Simulation summary

DFT-r2SCAN gives trigonal InAl2NAs2 (P3m1, #156) a lattice constant a of 3.858 Å, a lattice constant c of 9.369 Å, a density of 4.574 g/cm³, a mean distance to the nearest neighbour of 2.210 Å and a shortest distance between two atoms of 1.867 Å.
DFT-r2SCAN predicts that a (010) slab of orthorhombic copper palladium bismuth selenide CuPdBiSe3 (P212121, #19) (slab thickness = 7.9 Å) has an electron affinity of 5.0 eV.
rev-vdW-DF2 predicts that a neutral palladium vacancy defect (site 3 of 3) in tetragonal calcium palladium aluminum germanide Ca2Pd4AlGe3 (P-4m2, #115) (30-atom host supercell, chemical potentials taken from the elemental phases) (remark: doubtful: it includes the strain energy of another functional's geometry) has a defect formation energy of 1.5 eV.
HISS predicts that palladium at the gold position in L12 AuCu3 (Pm-3m, #221) (on 1 of 8 sublattice sites) has a density of states within about 0.4 eV of the Fermi level of 0.196 states/eV per atom.
AM05 gives a neutral nickel vacancy defect (next to 4 Co, 4 Fe and 4 Ni) in orthorhombic intermetallic FeCo2PtNi4 (Pmmm, #47) (32-atom simulation cell) a density of states within about 0.4 eV of the Fermi level of 1.224 states/eV per atom, a spin polarisation near the Fermi level of -56.49 %, a net spin moment of the cell of 36.04 μB and a largest spin moment on one atom of 2.699 μB.
OFR2 predicts that a (110) slab of monoclinic iridium palladium silicide IrPdSi2 (P21/m, #11) (slab thickness = 8.8 Å) has a work function of 4.7 eV.
DFT-r2SCAN predicts that a (11-20) slab of rhombohedral YZnAsO (R-3m, #166) (slab thickness = 7.8 Å) has an electron affinity of 2.8 eV.
r2SCAN+SOC gives a (100) slab of tetragonal intermetallic BaSr3Pd (I4mm, #107) (slab thickness = 6.0 Å) a work function of 2.4 eV.
r2SCAN+rVV10 predicts that a 2D sheet of monoclinic cobalt iodide CoI3 (C2/m, #12) (N = 3 layers) has a cleavage energy of 0.3 J/m2.
DFT-r2SCAN predicts that a neutral molybdenum vacancy defect (site 2 of 2) in monoclinic Hf2Mo4CN5 (C2, #5) (36-atom simulation cell) has a mean outward shift of the defect site's first shell of neighbours of 0.114 Å and a largest shift of a host atom of 0.264 Å.
DFT-PBEsol predicts that monoclinic hafnium tantalum antimonide Hf2Ta3Sb4 (Cm, #8) has a density of states within about 0.4 eV of the Fermi level of 0.582 states/eV per atom and an energy of mixing from Hf5Sb4 and Ta5Sb4 in the I4/m structure of 36.19 meV/atom.
DFT-PBEsol gives cobalt at the nickel position (next to 3 Ga, 1 La, 3 Ni and 3 Y) in hexagonal intermetallic LaYNi4Ga2 (P-6m2, #187) (on 1 of 16 sublattice sites) a substitution energy of 0.5 eV.
SevenNet-0 (machine-learned potential) gives silver at the copper position in tetragonal neptunium copper germanide NpCu2Ge2 (I4/mmm, #139) (on 1 of 10 sublattice sites) a substitution energy of 0.2 eV.
HSEsol predicts that a neutral Pd interstitial in Pd3Sb2 (Ibam) (30-atom cell) has a density of states within about 0.4 eV of the Fermi level of 0.320 states/eV per atom.
DFT-r2SCAN gives a neutral N vacancy in MgScNO (P4/mmm) (32-atom cell, from the pure elements) a defect formation energy of 4.8 eV.
DFT-HSE06 predicts that tetragonal AuAg2SiSe4 (I-42m, #121) has a density of states within about 0.4 eV of the Fermi level of 0.425 states/eV per atom.
DFT-HSE06 predicts that ruthenium at the titanium position in macedonite (PbTiO3) (on 1 of 8 sublattice sites) has a theoretical widest gap near the Fermi level of 2.113 eV, a theoretical gap between filled and empty levels of 2.113 eV, a net spin moment of the cell of 2 μB and a largest spin moment on one atom of 1.131 μB.
DFT-r2SCAN gives a (001) slab of monoclinic intermetallic V3WCr (C2/m, #12) (slab thickness = 5.8 Å) a work function of 3.8 eV.
DFT-r2SCAN gives a neutral cadmium vacancy defect (next to 1 S and 3 Se) in monoclinic ordered Cd0.5Hg0.5S0.25Se0.75 (Pm, #6) (32-atom simulation cell) a mean outward shift of the defect site's first shell of neighbours of -0.189 Å and a largest shift of a host atom of 0.276 Å.
DFT-PBEsol gives Te substituting for Ge in pyrite-type GeN2 (Pa-3) (1 in 8) a theoretical widest gap near the Fermi level of 0.840 eV and a theoretical gap between filled and empty levels of 0.840 eV.
DFT-HSE06 predicts that protactinium at the uranium position in rhombohedral barium uranium silver sulfide Ba3UAgS6 (R-3c, #167) (on 1 of 4 sublattice sites) has a net spin moment of the cell of 3 μB and a largest spin moment on one atom of 1.115 μB.
HISS+SOC gives a slab cut parallel to the (100) plane of silver zinc gallium sulfide AgZn2GaS4 (~11 Å thick ({110} of the parent tetragonal lattice), outermost S replaced by O) an ionization energy of 7.8 eV.
DFT-PBEsol gives tetragonal intermetallic Co3Pt5 (P4/mmm, #123) a density of states within about 0.4 eV of the Fermi level of 1.081 states/eV per atom, a spin polarisation near the Fermi level of -44.51 % and a largest spin moment on one atom of 1.984 μB.
DFT-PBEsol gives monoclinic ordered FrNa1.5Li0.5P (Pm, #6) a shear modulus (Hill average) of 7.25 GPa, a Young's modulus (Hill average) of 19.01 GPa, a highest zone-centre vibration of the computed cell of 298.6 cm⁻¹, an energy of mixing from FrNa2P and FrLi2P in the Pmmn structure of 28.30 meV/atom, a Poisson's ratio (Hill average) of 0.311 and a longitudinal speed of sound in a polycrystal of 2.563 km/s.
DFT-PBEsol gives monoclinic intermetallic MnFe4PtNi2 (Cm, #8) a longitudinal speed of sound in a polycrystal of 5.031 km/s, a transverse speed of sound in a polycrystal of 2.375 km/s and an elastic Debye temperature of 348.7 K.
DFT-PBEsol predicts that a slab cut parallel to the (11-20) plane of ordered Ga0.25Al0.75P0.75As0.25 (around 10 Å in thickness, indices relative to the ordered structure's axes, outermost As exchanged for Sb) has an electron affinity of 4.0 eV.
vdW-DF2 gives a (110) slab of monoclinic Cu2HfSe2Te (C2/m, #12) (slab thickness = 11.5 Å) an ionization energy of 5.6 eV.
DFT-HSE06 gives platinum at the silver position in cubic intermetallic Mo6CoAg (Pm-3, #200) (on 1 of 4 sublattice sites) a density of states within about 0.4 eV of the Fermi level of 0.564 states/eV per atom, a spin polarisation near the Fermi level of -3.00 % and a largest spin moment on one atom of 2.359 μB.
vdW-DF2 gives chlorine at the selenium position in tetragonal ordered ScSe0.8S0.2 (I4/m, #87) (on 1 of 12 sublattice sites) (remark: doubtful: it includes the strain energy of another functional's geometry) a substitution energy of 0.6 eV.
DFT-PBEsol gives a (11-20) slab of trigonal uranium copper phosphide UCu2P2 (P-3m1, #164) (slab thickness = 3.8 Å) (remark: doubtful) a surface energy of 1.4 J/m2.
DFT-PBEsol predicts that orthorhombic francium zirconium telluride Fr4ZrTe4 (Fmm2, #42) has a volume of 51 Å³/atom.
SOGGA predicts that a (001) slab of tetragonal intermetallic PtCu4 (I4/m, #87) (slab thickness = 7.4 Å) has a density of states within about 0.2 eV of the Fermi level of 0.358 states/eV per atom.